First-principles data

Compound	Symmetry	System	Functional	Calculated E_gap [eV]
CaMgSe2	P4/mmm	under biaxial strain of -1.5% in the (100) plane	optB88-vdW	1.4